| Compound | Symmetry | System | Theory | Remark | Result |
|---|---|---|---|---|---|
| CsLuS$_{2}$ | R$\bar{3}$m | - | PBEsol | - | lowest zone-center optical phonon frequency (negative if imaginary) 57.08 cm⁻¹; average electronic part of the relative permittivity 5.418; isotropically averaged refractive index n(λ → ∞) 2.328; n$_{e}$ − n$_{o}$ -0.152 |
| AlGaO$_{6}$Sc$_{2}$ | Cm | - | PBEsol | - | mean atomic volume 10.6 A^3/atom |
| B$_{2}$CoNi | Amm2 | +3% (001) biaxial strain | PBEsol | - | computed band gap E$_{g}$ 0.00 eV |
| Al2TeSe | R3m | - | PET-OMat-S+D3(BJ) (machine-learned potential) | - | mean atomic volume 27.4 A^3/atom |
| Al$_{4}$InN$_{8}$Sc$_{3}$ | R$\bar{3}$m | - | PET-MAD-S 1.6+D3(BJ) (machine-learned potential) | without LO-TO splitting | highest-frequency Γ mode without LO–TO splitting 741 cm⁻¹ |
| Mo$_{3}$TaTi$_{2}$ | Cmmm | +1% (001) biaxial strain | vdW-DF-C09 | - | DOS within ~0.2 eV of E$_{F}$ 1.036 states/eV per atom |
| Al2PAs | R3m | -0.75% biaxial strain in the (0001) plane | GFN1-xTB (tight binding) | - | mean atomic volume 21.2 A^3/atom |
| Br$_{2}$CrGaS$_{2}$ | - | sheet | PBEsol | - | mean in-plane stiffness (2D Young's modulus) 77.11 N/m; highest spin magnetic moment among all atomic sites 2.675 μ_B |
| GeO$_{6}$Si$_{2}$ | C222 | +2% uniaxial deformation along [100], cell otherwise fixed | PBE0@PBE | - | computed band gap E$_{g}$ 7.21 eV |
| C$_{3}$Ge$_{5}$Si$_{2}$ | R3m | +3.6% shear deformation between [0001] and [11$\bar{2}$0] | GFN1-xTB (tight binding) | - | DOS within ~0.2 eV of E$_{F}$ 0.103 states/eV per atom; energy relative to the unstrained structure -2.338 meV per atom; tangential stress 0.423 GPa |
| 1T-tantalum diselenide | P$\bar{3}$m1 | +2% (0001) biaxial strain | PBEsol | - | DOS within ~0.2 eV of E$_{F}$ 0.566 states/eV per atom; average band velocity magnitude at E$_{F}$ 4.853 10⁵ m/s |
| GeO$_{4}$Si | C222$_{1}$ | - | PBEsol | - | m$_{e}$* 0.54 mₑ |
| SbSiSr | R3 | - | PBE+SOC | - | DOS within ~0.4 eV of E$_{F}$ 0.426 states/eV per atom |
| MgSnSTe | P4/mmm | at 0.5 GPa | PBEsol | - | DOS within ~0.2 eV of E$_{F}$ 0.096 states/eV per atom |
| AgLiNbO$_{6}$Ta | R3 | [1$\bar{1}$00] axis strained uniaxially by +2% | PBEsol | - | computed band gap E$_{g}$ 1.97 eV |
| Cu2ZrP2 | P-3m1 | +1.6% biaxial strain in the (0001) plane | PBE | - | mean atomic volume 15.9 A^3/atom |